Calculated properties

Crystal, System, Theory, Remark, Average surface M–N_5c bond length [Å], avg. Bader charge of surface N (CN = 5) [e]
a free-standing (100) film of 5 cation layers cut from rock salt (Fm-3m) GaN, bare, r²SCAN+rVV10, not checked against measurements, 2.11, -1.65